compound; symmetry; theory; computed band gap [eV]
rhombohedral LiTa(BO3)2; R-3; HSE06 hybrid DFT; 5.79
monoclinic CsC2O2; C2/m; r2SCAN meta-GGA; 3.06
rhombohedral potassium niobium vanadium oxide K2NbVO6; R3m; r2SCAN meta-GGA; 2.37
monoclinic LiSbP2Se6; P21/c; r²SCAN+rVV10; 1.78
tetragonal lithium cyanamide; I4/mmm; DD-r²SCANH; 6.64
tetragonal sodium silver rhenium oxide NaAgRe2O8; I-4; r²SCAN+rVV10; 2.66
rhombohedral Ca2ThP2Br2; R-3m; HSE06 hybrid DFT; 1.72
Zn(SeCN)2; P212121; DD-RSH-CAM with spin-orbit coupling; 6.41
ZnMo3S4; P1; evGW0; 1.29
rhombohedral potassium germyl; R3m; HSE06 hybrid DFT; 3.68
Ba2PbCl6; Fmm2; HSE06 hybrid DFT; 4.48
monoclinic strontium gallium oxide SrGa4O7; C2/c; an optimally tuned hybrid with spin-orbit coupling; 5.59